{"compound": "C₄CuN₆", "space_group": "P4₂/mnm", "system": "on the lattice of MnC4N6", "method": "DD-RSH-CAM", "theoretical electronic band gap [eV]": 7.04}